Computed values

Compound	Symmetry	Case	Method	Remark	Substitution energy E_sub [eV]
1T-SiTe2	-	Na dopant on a Si site, site fraction 1/9	HSE06	doubtful: it includes the strain energy of another functional's geometry	0.16
InAl3P4	P-4m2	Sn substituting for In, 1 in 4	LDA	doubtful: it includes the strain energy of another functional's geometry	1.25
1T-VS2	-	C dopant on a S site, site fraction 1/18	LDA	doubtful: it includes the strain energy of another functional's geometry	3.47
Ti2Si3	Fmmm	vanadium dopant on a Ti site (11-fold site), site fraction 1/12	LDA	doubtful: it includes the strain energy of another functional's geometry	1.19
wurtzstannite Cu2ZnSnS4	-	Bi dopant on a S site (site 3 of 3), site fraction 1/16	SOGGA	doubtful: it includes the strain energy of another functional's geometry	2.47
AuAgC4N4	P2/c	Se dopant on a N site (site 2 of 2), site fraction 1/16	AM05	doubtful: it includes the strain energy of another functional's geometry	2.04
α-P3N5	C2/c	As dopant on a N site (site 2 of 3), site fraction 1/20	r2SCAN+D3(BJ)	-	3.86
scheelite CaWO4	-	Mg dopant on a W site, site fraction 1/8	PBEsol	-	9.71